First-principles data

Crystal; Symmetry; Case; Theory; Remark; Result
nickel disilicide (NiSi2); #225; randomly placed Pt atoms on Ni sites, concentration 36% on the nickel sublattice, 12.1 per 100 sites overall, frozen ions, orientationally averaged; LDA + Kubo-Greenwood on PBEsol geometries; -; "residual resistivity 34.6 μΩ cm; residual resistivity per defect concentration 2.9 μΩ cm per % of sites"
sp²-bonded a-BN with one extra Sc atom; -; most stable site in each amorphous cell, cell-averaged; DD-PBE0 on r2SCAN geometries; "not checked against measurements; the glass is a bond-switching model; the guest binds to a flaw of the glass in some cells; an electronic state is unsure; charge or spin leaves the guest in some cells"; transition level above valence band (+2/+1) 0.96 eV
4H-SiC; P63mc; S on C's site next to Ti on Si's site, 4H polytype, charge 0, spin 1, on the quasi-cubic site of C and the quasi-cubic site of Si, about C3v symmetry, nucleus: C with 3 Si at 1.81 to 1.83 Å and 1 Ti at 2.06 Å, 2.06 Å from the atom with the most spin, mean of 3 alike; hybrid DFT (HSE06); -; "principal ¹³C hyperfine value (smallest in size) -4.11 MHz; principal ¹³C hyperfine value (middle in size) -7.13 MHz; principal ¹³C hyperfine value (largest in size) -9.00 MHz; core-polarization part of the isotropic ¹³C hyperfine coupling -0.09 MHz"
cyclo[C(CH3)(SiCl3)CHCHCHCH]/HfSi(210) (Si termination, b < c < a); -; -; optB88-vdW//rev-vdW-DF2; the same calculation in rev-vdW-DF2 missed its lab check on binding energies; "harmonic free energy of adsorption at 10 Pa (200 °C) 0.23 eV; harmonic free energy of adsorption at 10 Pa (300 °C) 0.54 eV; harmonic free energy of adsorption at 10 Pa (400 °C) 0.84 eV"